{"compound": "ZrTi3Se8", "space_group": "P-4m2", "system": "+2% biaxial strain in the (100) plane, other dimensions held", "method": "MACE-MPA-0 (machine-learned potential)", "energy relative to the unstrained cell [meV/atom]": 3.829, "mean in-plane stress, positive in tension [GPa]": 1.184}
{"compound": "Cd2Zn3S4Se", "space_group": "R3m", "system": "-2.4% biaxial strain in the (0001) plane", "method": "PET-OMat-S (machine-learned potential)", "energy relative to the unstrained cell [meV/atom]": 9.071, "mean in-plane stress, positive in tension [GPa]": -2.701}
{"compound": "8H-ZnS", "space_group": "P63mc", "system": "+2.4% biaxial strain in the (0001) plane", "method": "PET-OMat-S (machine-learned potential)", "energy relative to the unstrained cell [meV/atom]": 10.34, "mean in-plane stress, positive in tension [GPa]": 3.285}
{"compound": "ordered W0.75Mo0.25Si2", "space_group": "C2/m, No. 12", "system": "[010] axis strained uniaxially by +0.75%", "method": "MACE-MPA-0 (machine-learned potential)", "energy relative to the unstrained cell [meV/atom]": 1.074, "uniaxial stress, positive in tension [GPa]": 3.367}
{"compound": "HfZrO4", "space_group": "Pmmn", "system": "-1% biaxial strain in the (001) plane", "method": "DFT (PBEsol)", "energy relative to the unstrained cell [meV/atom]": 4.414, "mean in-plane stress, positive in tension [GPa]": -6.126}
{"compound": "In2Ga3Sb5", "space_group": "I-4m2", "system": "+2.4% biaxial strain in the (001) plane", "method": "vdW-DF-cx", "remark": "doubtful", "energy relative to the unstrained cell [meV/atom]": 7.094}
{"compound": "Sn", "space_group": "Imma", "system": "-4.5% biaxial strain in the (001) plane, other dimensions held", "method": "DFT (PBEsol)", "remark": "doubtful", "energy relative to the unstrained cell [meV/atom]": 59.22}
{"compound": "Nb2Co3Ag", "space_group": "R-3m, No. 166", "system": "uniaxial ε_[1-100] = -1.5%, ε_⊥ = 0", "method": "MACE-MPA-0 (machine-learned potential)", "energy relative to the unstrained cell [meV/atom]": 3.292, "uniaxial stress, positive in tension [GPa]": -5.125}
{"compound": "Y2Se2HI", "space_group": "Pmm2", "system": "-3% biaxial strain in the (010) plane", "method": "PET-MAD-S 1.6 (machine-learned potential)", "energy relative to the unstrained cell [meV/atom]": 13.52, "mean in-plane stress, positive in tension [GPa]": -3.138}
{"compound": "ZnI2O6", "space_group": "P21, No. 4", "system": "+0.75% isotropic strain within the (001) plane", "method": "r2SCAN meta-GGA", "energy relative to the unstrained cell [meV/atom]": 0.147, "mean in-plane stress, positive in tension [GPa]": 0.469}
{"compound": "Pb2BiTaO6", "space_group": "Amm2, No. 38", "system": "-2.25% biaxial strain parallel to (001), zero out-of-plane strain", "method": "PET-OMat-S (machine-learned potential)", "energy relative to the unstrained cell [meV/atom]": 10.46, "mean in-plane stress, positive in tension [GPa]": -4.371}
{"compound": "ZnSiN2", "space_group": "P3m1, No. 156", "system": "uniaxial ε_[0001] = +1%, ε_⊥ = 0", "method": "DFT (PBEsol)", "energy relative to the unstrained cell [meV/atom]": 1.213, "uniaxial stress, positive in tension [GPa]": 3.871}
{"compound": "ordered PbSnI3.5Br0.5", "system": "ultrathin sheet, biaxially strained in plane by +1%", "method": "r2SCAN meta-GGA", "energy relative to the unstrained cell [meV/atom]": 0.754, "mean in-plane stress, positive in tension [N/m]": 0.201}
{"compound": "ordered ZnZr0.5Ti0.5O3", "space_group": "C2/m, No. 12", "system": "-2% isotropic strain within the (001) plane", "method": "PET-OMat-S (machine-learned potential)", "energy relative to the unstrained cell [meV/atom]": 7.049, "mean in-plane stress, positive in tension [GPa]": -4.409}
{"compound": "pre-perovskite PbTiO3", "system": "-3% isotropic strain within the (001) plane", "method": "PET-OMat-S (machine-learned potential)", "energy relative to the unstrained cell [meV/atom]": 7.036, "mean in-plane stress, positive in tension [GPa]": -2.546}
{"compound": "Mg3CdZn2O6", "space_group": "Cm, No. 8", "system": "[010] axis strained uniaxially by +3%", "method": "MACE-MPA-0 (machine-learned potential)", "energy relative to the unstrained cell [meV/atom]": 3.595, "uniaxial stress, positive in tension [GPa]": 2.910}
{"compound": "Fe8Co5Ni3", "space_group": "P2/m, No. 10", "system": "+0.8% isotropic strain within the (001) plane", "method": "EAM (force field)", "remark": "doubtful: it relaxed to a cell whose proportions differ from the given one's by over 8%", "energy relative to the unstrained cell [meV/atom]": 0.764, "mean in-plane stress, positive in tension [GPa]": 1.361}
{"compound": "TaNbP4", "space_group": "Cm", "system": "+3.6% uniaxial strain along [100], other dimensions held", "method": "WC", "energy relative to the unstrained cell [meV/atom]": 23.69, "uniaxial stress, positive in tension [GPa]": 12.69}
{"compound": "ordered InP0.25As0.75", "space_group": "R3m, No. 160", "system": "[11-20] axis strained uniaxially by -1.2%", "method": "GFN1-xTB (tight binding)", "energy relative to the unstrained cell [meV/atom]": 0.586, "uniaxial stress, positive in tension [GPa]": -0.569}
{"compound": "ordered SrHf0.5Ti0.5O3", "space_group": "I4/m, No. 87", "system": "+2.25% isotropic strain within the (001) plane", "method": "MACE-MPA-0+D3(BJ) (machine-learned potential)", "energy relative to the unstrained cell [meV/atom]": 11.89, "mean in-plane stress, positive in tension [GPa]": 6.373}
{"compound": "ordered Sc0.8In0.2N", "space_group": "R-3m, No. 166", "system": "-3% biaxial strain parallel to (0001), zero out-of-plane strain", "method": "DFT (PBE)", "remark": "doubtful", "energy relative to the unstrained cell [meV/atom]": 35.67}
{"compound": "CuInAsCl", "space_group": "I212121, No. 24", "system": "+2.4% isotropic strain within the (001) plane", "method": "PET-MAD-S 1.6 (machine-learned potential)", "energy relative to the unstrained cell [meV/atom]": 4.157, "mean in-plane stress, positive in tension [GPa]": 1.136}
{"compound": "InN", "system": "-2.25% isotropic strain within the (10-10) plane", "method": "DFT (PBE)", "energy relative to the unstrained cell [meV/atom]": 11.27, "mean in-plane stress, positive in tension [GPa]": -4.834}
{"compound": "CrMn2GaN", "space_group": "P4/mmm, No. 123", "system": "-2% isotropic strain within the (001) plane", "method": "PET-OMat-S (machine-learned potential)", "energy relative to the unstrained cell [meV/atom]": 9.657, "mean in-plane stress, positive in tension [GPa]": -7.819}
{"compound": "Sr2SeSO2", "space_group": "Cc, No. 9", "system": "+3% biaxial strain parallel to (001), zero out-of-plane strain", "method": "DFT (PBEsol)", "energy relative to the unstrained cell [meV/atom]": 14.11, "mean in-plane stress, positive in tension [GPa]": 3.506}
{"compound": "Li2O", "space_group": "Fm-3m, No. 225", "system": "+3.6% isotropic strain within the (001) plane", "method": "r²SCAN+D3(BJ)", "energy relative to the unstrained cell [meV/atom]": 14.88, "mean in-plane stress, positive in tension [GPa]": 7.967}
{"compound": "In6P3As2Sb", "space_group": "P-4m2", "system": "-3.6% uniaxial strain along [110], other dimensions held", "method": "GFN1-xTB (tight binding)", "energy relative to the unstrained cell [meV/atom]": 8.829, "uniaxial stress, positive in tension [GPa]": -2.824}
{"compound": "WTi3O8", "space_group": "C2/m, No. 12", "system": "-1% isotropic strain within the (001) plane", "method": "DFT (PBEsol)", "remark": "doubtful", "energy relative to the unstrained cell [meV/atom]": 2.132, "mean in-plane stress, positive in tension [GPa]": -2.818}
{"compound": "WS2", "system": "ultrathin sheet, +2% in-plane uniaxial strain perpendicular to the shortest lattice vector", "method": "DFT (PBEsol)", "energy relative to the unstrained cell [meV/atom]": 4.926, "uniaxial stress, positive in tension [N/m]": 2.796}
{"compound": "ordered Zr0.5Ti0.5Mo2N3", "space_group": "P-3m1, No. 164", "system": "+1.5% isotropic strain within the (0001) plane", "method": "PET-OMAD-S (machine-learned potential)", "energy relative to the unstrained cell [meV/atom]": 7.334, "mean in-plane stress, positive in tension [GPa]": 7.526}
{"compound": "NbW2MoSe8", "space_group": "Pmm2, No. 25", "system": "uniaxial ε_[001] = +2%, ε_⊥ = 0", "method": "rev-vdW-DF2", "energy relative to the unstrained cell [meV/atom]": 4.271, "uniaxial stress, positive in tension [GPa]": 3.264}
{"compound": "NiAs-type CrTe", "system": "-3% biaxial strain parallel to (0001), zero out-of-plane strain", "method": "BLYP", "remark": "doubtful", "energy relative to the unstrained cell [meV/atom]": 17.37, "mean in-plane stress, positive in tension [GPa]": -3.787}